DFT results

When RuNi<sub>2</sub>Al<sub>3</sub>(101) surface [P4/mmm] (5.6 Å thick) is calculated with DFT (r2SCAN), the surface energy is 2.58 J/m2.
We ran hybrid DFT (HSE06) on the (100) surface of Ta6CrRu [I4/mmm] (8.9 Å film) and found that its work function is 4.74 eV.
We ran DFT (PBEsol) on LaAl<sub>2</sub>Ge<sub>2</sub>(11-20) surface [P-3m1] (6.4 Å thick) and found that its mean distance to the nearest neighbour is 2.640 Å, its distance between the film's outermost nuclei is 4.595 Å and its shortest distance between two atoms is 2.529 Å.
When Zr6AuSn [Pm-3] is calculated with optB86b-vdW, the density of states within about 0.4 eV of the Fermi level is 0.882 states/eV per atom.
We ran OFR2 on RhZn<sub>7</sub> [Fm-3m] and found that its density of states within about 0.4 eV of the Fermi level is 0.341 states/eV per atom.
We ran DFT (LDA) on a neutral Ga antisite on the In site in InGa<sub>2</sub>As<sub>3</sub> [Pmm2] (24 atoms per supercell, pure elements as reference) (remark: doubtful: it includes the strain energy of another functional's geometry) and found that its formation energy is -0.11 eV.
We ran DFT (r2SCAN) on PdAg3 [P63/mmc] and found that its lattice constant a is 5.725 Å, its lattice constant c is 4.686 Å, its density is 10.74 g/cm³, its mean distance to the nearest neighbour is 2.846 Å and its shortest distance between two atoms is 2.841 Å.
When In on the Ni site in NiCr<sub>2</sub>O<sub>4</sub> (nickel(II) chromite) [I4<sub>1</sub>/amd] (1/4 substitution) is calculated with DFT (PBEsol) (remark: doubtful: the cells may be in different spin or electronic states, so their differences needn't come from the stated change), the density of states within about 0.4 eV of the Fermi level is 0.530 states/eV per atom, the spin polarisation near the Fermi level is 8.92 %, the net spin moment of the cell is 23.77 μB and the largest spin moment on one atom is 2.482 μB.